Calculated properties

When the reaction Y* + In(CH3)3(g) → [1 In in Y's place]* + Y(CH3)3(g) at a top Y atom (originally bonded to 5 O) on clean Y2O3(111) surface of the bixbyite phase (1.94 nm² surface cell) is calculated with ωB97M-V//r2SCAN+rVV10 (remark: not checked against measurements), the ΔE_rxn of the conversion is 5.31 eV.